DFT results

Q: What does SevenNet-0 (machine-learned potential) give for tetragonal NbRu<sub>2</sub>Al (P4/mmm, no. 123)?
A: The B<sub>0</sub> is 231 GPa.